Calculated properties

GaVI4 (P2/m) was studied in r2SCAN+U+rVV10, where its abs(m$_{spin}$) on Ga (SOC) equals 0.22 Bohr magnetons and its abs(m$_{spin}$) on V (SOC) equals 2.60 Bohr magnetons.
Within r2SCAN+U, Cl$_6$Pu$_2$Tl (C2/m, #12) is found to have an abs(m$_{spin}$) on Pu (SOC) of 4.95 Bohr magnetons and a total spin magnetic moment with spin-orbit coupling of 10.71 μB per formula unit.
Within r2SCAN meta-GGA, EuO$_6$Ta$_2$ (Pnma, #62) is found to have an abs(m$_{spin}$) on Eu (SOC) of 6.58 Bohr magnetons.
Within r2SCAN+rVV10, Fr2LiYbI6 (Fm-3m) is found to have an abs(m$_{spin}$) on Yb (SOC) of 0.55 Bohr magnetons and a total spin magnetic moment with spin-orbit coupling of 0.72 μB per formula unit.
Within r2SCAN meta-GGA, F$_5$PdPt (C2/c, #15) is found to have an abs(m$_{spin}$) on Pd (SOC) of 1.01 Bohr magnetons.
Cu2MnSb (P4/mmm) was studied in r2SCAN meta-GGA, where its abs(m$_{spin}$) on Mn (SOC) equals 3.87 Bohr magnetons.
Within r2SCAN+U, FeMn$_2$O$_6$Sb (P2$_1$/c, #14) is found to have an abs(m$_{spin}$) on Mn (SOC) of 4.20 Bohr magnetons and an abs(m$_{spin}$) on Fe (SOC) of 3.99 Bohr magnetons.
Within r2SCAN meta-GGA, BaIrO$_6$Sr$_2$ (P2$_1$/c, #14) is found to have an abs(m$_{spin}$) on Ir (SOC) of 1.13 Bohr magnetons and an abs(m$_{spin}$) on O (SOC) of 0.15 Bohr magnetons.
AmO$_6$PaRa$_2$ (Fm$\bar{3}$m, #225) was studied in r2SCAN meta-GGA, where its abs(m$_{spin}$) on Am (SOC) equals 5.15 Bohr magnetons.
U3ScSb5 (P63/mcm) was studied in r2SCAN+rVV10, where its abs(m$_{spin}$) on U (SOC) equals 2.31 Bohr magnetons and its total spin magnetic moment with spin-orbit coupling equals 7.01 μB per formula unit.
Within r2SCAN meta-GGA, LuNpOP (Pmc2$_1$, #26) is found to have an abs(m$_{spin}$) on Np (SOC) of 3.18 Bohr magnetons.
PtRhSnTi (I$\bar{4}$m2, #119) was studied in r2SCAN meta-GGA, where its abs(m$_{spin}$) on Ti (SOC) equals 0.40 Bohr magnetons, its abs(m$_{spin}$) on Rh (SOC) equals 0.26 Bohr magnetons and its total spin magnetic moment with spin-orbit coupling equals 0.86 μB per formula unit.